DFT results

compound & space group & method & mean Bader charge (Ag) [e] & mean Bader charge (Sn) [e] & mean Bader charge (Cl) [e] \\
\hline
Ag$_{3}$SnCl$_{7}$ & #8 & r2SCAN+rVV10 & 0.63 & 2.10 & -0.57 \\